crystal  symmetry  case  method  remark  result
MnPt$_2$Cu$_6$  C2/m  (001)-oriented surface, 11.1 Å slab  HSE06 hybrid DFT  not the ground state  calculated VBM–CBM gap 0.0 eV
LaRuGe  P4/nmm  (100)-oriented surface, 12.9 Å slab  HSE06 hybrid DFT  doubtful: it includes the strain energy of another functional's geometry  surface energy 1.2 J/m^2
A15 Mo3Pt  Pm-3n  Al substituting for Pt, 1 in 8  r2SCAN meta-GGA  -  unit-cell parameter a 4.985 Å; average distance from the impurity site to the 12 nearest atoms 2.760 Å; per-atom volume change ΔV/V$_0$ -0.270 %
Fe$_2$AlSi  P4/mmm  (110)-oriented surface, 3.9 Å slab  DFT-LDA  -  E$_{vac}$ − E$_F$ 4.6 eV
Pt$_9$AlSn$_2$  P4/mmm  Al$_\text{Sn}^{×}$ defect, 24-atom supercell, elemental reference states  r2SCAN meta-GGA  -  defect formation enthalpy ΔH$_f$ -1.2 eV
Fe$_2$Co$_5$Si  Pbam  (100)-oriented surface, 4.8 Å slab  r2SCAN meta-GGA  -  DOS near E$_F$ (about ±0.2 eV) 0.557 states/eV per atom; spin polarisation in the vicinity of the Fermi level -62.02 %; maximum spin magnetic moment on a single atom 3.237 μ_B
WSnS2Se2  P-6m2  In substituting for Sn, 1 in 4  DFT-LDA  doubtful: it includes the strain energy of another functional's geometry  substitution energy -0.1 eV
V$_6$WGe  Pm$\bar{3}$  Mo$_\text{W}$ defect, 1-in-4 replacement  r2SCAN meta-GGA  -  unit-cell parameter a 4.785 Å; average distance from the impurity site to the 12 nearest atoms 2.668 Å; per-atom volume change ΔV/V$_0$ -0.119 %
Zr$_3$CoRuSn$_3$  P$\bar{6}$2c  -  r2SCAN meta-GGA  -  DOS near E$_F$ (about ±0.4 eV) 0.541 states/eV per atom; formation energy referenced to the P$\bar{6}$2m phases of Zr$_3$Co$_2$Sn$_3$ and Zr$_3$Ru$_2$Sn$_3$ 7.243 meV per atom
Sn$_2$PtS$_6$  C2/m  two-dimensional (2D) nanosheet, 1L nanosheet  r2SCAN+D3(BJ)  -  electron affinity χ 4.9 eV
Pb4Hf3TiO12  Pm  -  r2SCAN meta-GGA  -  calculated widest band gap in the vicinity of the Fermi level 3.267 eV; calculated HOMO-LUMO gap 3.267 eV
ordered In$_{0.5}$Ga$_{0.5}$Sb  Pmc2$_1$  -  r2SCAN meta-GGA  -  volume per atom 32 A^3/atom